DFT results

At the rev-vdW-DF2 level, the reaction Ta(N(CH3)2)(NH)* + H* → Ta(NH)* + HN(CH3)2* on N-terminated ε-TaN(10-11) (remark: this method missed its lab check; the saddle is only one stage's, and another may be higher; DFT didn't follow the whole path) shows a ΔE‡ from the separately adsorbed reactants of 2.09 eV.